{"compound": "Sc4InN5", "space_group": "R-3m", "system": "+0.75% uniaxial strain along [11-20]", "method": "PET-MAD-S 1.6 (machine-learned potential)", "volume [Å³ per atom]": 11.6}